Compound	Space group	Functional	Result
monoclinic LiSnCl3	#6	SevenNet-l3i5 (machine-learned potential)	shear modulus (Hill average) 5.38 GPa; Young's modulus (Hill average) 13.04 GPa; Poisson's ratio (Hill average) 0.211; longitudinal speed of sound in a polycrystal 2.425 km/s; transverse speed of sound in a polycrystal 1.467 km/s; elastic Debye temperature 154.0 K
tetragonal CoAg2Cu2	#139	PET-OMat-S (machine-learned potential)	shear modulus (Hill average) 36.95 GPa; Young's modulus (Hill average) 100.6 GPa; elastic constant C11 180.4 GPa; elastic constant C12 77.88 GPa; elastic constant C13 110.7 GPa; elastic constant C33 131.5 GPa
rhombohedral Ge7Si6C3	#160	MACE-MPA-0 (machine-learned potential)	shear modulus (Hill average) 38.81 GPa; Young's modulus (Hill average) 101.8 GPa; elastic constant C11 135.6 GPa; elastic constant C12 59.80 GPa; elastic constant C13 58.92 GPa; elastic constant C33 188.9 GPa
orthorhombic SnGeSeTe	#47	PET-MAD-S 1.6 (machine-learned potential)	shear modulus (Hill average) 28.30 GPa; Young's modulus (Hill average) 70.71 GPa; Poisson's ratio (Hill average) 0.249; longitudinal speed of sound in a polycrystal 3.751 km/s; transverse speed of sound in a polycrystal 2.167 km/s; elastic Debye temperature 237.5 K
orthorhombic VAg2	#63	MACE-MPA-0 (machine-learned potential)	shear modulus (Hill average) 34.15 GPa; Young's modulus (Hill average) 90.37 GPa; highest zone-centre vibration of the computed cell 172.7 cm⁻¹; Poisson's ratio (Hill average) 0.323; longitudinal speed of sound in a polycrystal 3.876 km/s; transverse speed of sound in a polycrystal 1.981 km/s
monoclinic Co4Ni3Ir	#10	SevenNet-l3i5 (machine-learned potential)	shear modulus (Hill average) 99.43 GPa; Young's modulus (Hill average) 259.6 GPa; Poisson's ratio (Hill average) 0.305; longitudinal speed of sound in a polycrystal 5.667 km/s; transverse speed of sound in a polycrystal 3.000 km/s; elastic Debye temperature 444.2 K
triclinic C12H4N2Se2	#2	rVV10	shear modulus (Hill average) 4.11 GPa; Young's modulus (Hill average) 11.16 GPa; Poisson's ratio (Hill average) 0.356
trigonal Gd2S2Te	#164	PET-OMat-S (machine-learned potential)	shear modulus (Hill average) 21.21 GPa; Young's modulus (Hill average) 56.47 GPa; elastic constant C11 81.31 GPa; elastic constant C12 46.83 GPa; elastic constant C13 41.92 GPa; elastic constant C33 77.74 GPa